Computed values

tetragonal NdNi₂Sb₂ (neodymium nickel antimonide) (space group I4/mmm, tetragonal)
functional: DFT (r2SCAN)
mean Bader basin volume (Nd): 21.2 Å³
mean Bader basin volume (Ni): 14.8 Å³
mean Bader basin volume (Sb): 24.8 Å³

orthorhombic intermetallic YRuZn (space group Pnma, orthorhombic)
functional: DFT (r2SCAN)
mean Bader basin volume (Y): 15.2 Å³
mean Bader basin volume (Ru): 24.4 Å³
mean Bader basin volume (Zn): 16.1 Å³

orthorhombic intermetallic V₅Cu (space group Cmmm, orthorhombic)
functional: DFT (r2SCAN)
mean Bader basin volume (V): 12.7 Å³
mean Bader basin volume (Cu): 15.5 Å³

monoclinic LaC₂AtO₆ (space group C2/c, monoclinic)
functional: DFT (r2SCAN)
mean Bader basin volume (La): 18.9 Å³
mean Bader basin volume (C): 2.8 Å³
mean Bader basin volume (At): 37.5 Å³
mean Bader basin volume (O): 15.3 Å³

tetragonal intermetallic FePd₂Pt₅ (space group I4/mmm, tetragonal)
functional: DFT (r2SCAN)
mean Bader basin volume (Fe): 9.3 Å³
mean Bader basin volume (Pd): 14.3 Å³
mean Bader basin volume (Pt): 16.3 Å³

tetragonal intermetallic TiFeRh₄Zn₂ (space group P4/mmm, tetragonal)
functional: DFT (r2SCAN)
mean Bader basin volume (Ti): 8.9 Å³
mean Bader basin volume (Fe): 10.3 Å³
mean Bader basin volume (Rh): 16.9 Å³
mean Bader basin volume (Zn): 10.8 Å³

IrTe2 (space group P-3m1)
functional: r2SCAN+rVV10
mean Bader basin volume (Ir): 20.3 Å³
mean Bader basin volume (Te): 26.4 Å³

V2FeRuSb2 (space group Pm)
functional: DFT (r2SCAN)
mean Bader basin volume (V): 11.7 Å³
mean Bader basin volume (Fe): 14.5 Å³
mean Bader basin volume (Ru): 20.0 Å³
mean Bader basin volume (Sb): 23.0 Å³

monoclinic C₁₂H₈CdN₄O₂ (space group P2₁/c, monoclinic)
functional: r2SCAN+rVV10
mean Bader basin volume (Cd): 15.0 Å³
mean Bader basin volume (C): 9.9 Å³
mean Bader basin volume (O): 16.5 Å³
mean Bader basin volume (N): 13.2 Å³
mean Bader basin volume (H): 6.7 Å³

hexagonal GaSrPO (space group P6₃mc, hexagonal)
functional: DFT (r2SCAN)
mean Bader basin volume (Sr): 18.0 Å³
mean Bader basin volume (Ga): 13.7 Å³
mean Bader basin volume (P): 29.6 Å³
mean Bader basin volume (O): 17.0 Å³

tetragonal intermetallic Ti₈PdZn₃ (space group P4/mmm, tetragonal)
functional: DFT (r2SCAN)
mean Bader basin volume (Ti): 13.4 Å³
mean Bader basin volume (Pd): 21.5 Å³
mean Bader basin volume (Zn): 19.5 Å³

orthorhombic intermetallic Zr₂PdPt (space group Pmn2₁, orthorhombic)
functional: DFT (r2SCAN)
mean Bader basin volume (Zr): 14.1 Å³
mean Bader basin volume (Pd): 22.2 Å³
mean Bader basin volume (Pt): 25.8 Å³

La2Ir2Si (space group C2/c)
functional: DFT (r2SCAN)
mean Bader basin volume (La): 21.5 Å³
mean Bader basin volume (Ir): 24.3 Å³
mean Bader basin volume (Si): 17.1 Å³

orthorhombic PrFeSb₃ (praseodymium iron antimonide) (space group Pbcm, orthorhombic)
functional: DFT (r2SCAN)
mean Bader basin volume (Pr): 21.8 Å³
mean Bader basin volume (Fe): 13.4 Å³
mean Bader basin volume (Sb): 30.2 Å³

cubic intermetallic CaYRu₄ (space group F4̄3m, cubic)
functional: DFT (r2SCAN)
mean Bader basin volume (Ca): 12.2 Å³
mean Bader basin volume (Y): 14.8 Å³
mean Bader basin volume (Ru): 20.1 Å³

monoclinic CaAgBiSe₃ (calcium silver bismuth selenide) (space group P2₁/m, monoclinic)
functional: r2SCAN+rVV10
mean Bader basin volume (Ag): 19.3 Å³
mean Bader basin volume (Ca): 14.5 Å³
mean Bader basin volume (Bi): 22.6 Å³
mean Bader basin volume (Se): 32.2 Å³